Crystal	Symmetry	Theory	Remark	net magnetic moment μ [Bohr magnetons per atom]
CuHg(SeO₃)₂	P2₁/c	BLYP	it relaxed far from the starting structure; in its own antiferromagnetic order	0.00
hübnerite (MnWO₄)	-	AM05	in its own antiferromagnetic order	0.00
KYbW2O8	C2/c	vdW-DF-cx	-	0.08
thortveitite-type Mn₂P₂O₇	-	PBE+U	in its own antiferromagnetic order	0.00